DFT results

Co1 Mg8 (I4/mmm) | r2SCAN | calculated band gap Eg 0.00 eV
Cl7 Cs1 Pu2 (Cmmm) | HSE06 | calculated band gap Eg 3.45 eV
Cs1 Dy1 Ge1 I6 (P312) | HSE06 (remark: 4f levels left out) | calculated band gap Eg 3.81 eV
KCeGaS4 (P21/m) | HSE06 | calculated band gap Eg 1.26 eV
Cu12 Ga3 Zn1 (P4/mmm) | r2SCAN | calculated band gap Eg 0.00 eV
Cs3Pr2YSe6 (C2/m) | r2SCAN+rVV10 (remark: 4f levels left out) | calculated band gap Eg 2.10 eV
F6 Fr1 Nb1 (P4_2/mcm) | HSE06 | calculated band gap Eg 7.57 eV
Cr1 Se1 Te1 (P2_1/m) | HSE06 | calculated band gap Eg 0.00 eV